cubic zinc indium sulfide; PBE; unit-cell parameter a: 10.74 angstrom; crystallographic density Dx: 4.535 g/cm³; average nearest-neighbor distance: 2.473 angstrom; mean interatomic distance between zinc and its 4 nearest neighbouring atoms: 2.407 angstrom [observed: a = 10.59 Å (spinel, prepared at 40 kbar and 670 K, quenched), density = 4.74 g/cm³ (spinel, prepared at 40 kbar and 670 K, quenched)]
ordered SnS₁.₅Se₀.₅ (P3m1); r2SCAN; computed maximum gap around the Fermi energy: 0.945 eV; computed HOMO-LUMO energy gap ΔEHL: 0.945 eV